Computed values

[MACE-MPA-0 (machine-learned potential)] LiN3 (R-3m), (11-20) surface, 4.9 Å film: specific surface energy = 0.31 J/m²